Simulation summary

| Compound | Symmetry | Case | Theory | Ionisation energy [eV] |
|---|---|---|---|---|
| ZnCaOS | P63mc | (11-20) surface plane, thickness t = 5.6 Å | HSEsol | 5.89 |
| AlGaInP3 | Cmc21 | (110) surface plane, thickness t = 3.9 Å | HISS | 6.46 |
| ZnMg2O3 | Cmmm | (010) surface plane, thickness t = 12.7 Å | PBEsol | 4.48 |
| antiferroelectric NaCN | - | (001) surface plane, thickness t = 9.7 Å | MS1 | 7.52 |